Computed values

Task: estimate the PBE+U result for ilmenite-type SnMnO3 in R-3 (remark: not the ground state).
Answer: largest spin moment on one atom 4.515 μB

Q: What does HSE06@PBE give for LuGaAl2O6 in R3?
A: The calculated band gap is 5.6 eV.

Task: estimate the TPSS result for Ru<sub>3</sub>RhCo<sub>2</sub>Al<sub>6</sub> in Cm, no. 8.
Answer: volume 13 Å³/atom

Task: estimate the DFT-LDA result for orthorhombic perovskite CaMnO<sub>3</sub> (remark: not the ground state).
Answer: magnetic moment 0.6 μB/atom

Q: What does DFT (PBEsol) give for MgLaGa in P-62m (on the lattice of MgGdGa) (remark: doubtful)?
A: The density of states within about 0.2 eV of the Fermi level is 0.391 states/eV per atom.

Q: What does DFT (PBE) give for Li<sub>2</sub>TaNbO<sub>6</sub> in C2/m, no. 12?
A: The volume is 13 Å³/atom.

Q: What does r2SCAN meta-GGA give for K<sub>2</sub>TaSbO<sub>6</sub> in P4/mmm, no. 123 (+3% uniaxial strain along [110])?
A: The electron effective mass is 0.25 m_e.

Q: What does PBE0@PBE give for SnWO<sub>5</sub> in Pmn2<sub>1</sub>, no. 31 (-3% biaxial strain in the (010) plane)?
A: The calculated band gap is 3.5 eV.

Q: What does SevenNet-0+D3(BJ) (machine-learned potential) give for InGaS<sub>2</sub> in R3m, no. 160?
A: The bulk modulus is 35 GPa.

Task: estimate the r2SCAN meta-GGA result for a 2D slab of MoSe<sub>2</sub> (+1.5% biaxial strain in its plane).
Answer: ionization potential 5.6 eV

Q: What does PET-OMat-S (machine-learned potential) give for LiYTe<sub>2</sub> in R3m, no. 160?
A: The bulk modulus is 19 GPa.

Q: What does DFT (PBEsol) give for GeHf3O8 in C2 (+1.12% shear strain between [001] and [010])?
A: The calculated band gap is 4.6 eV.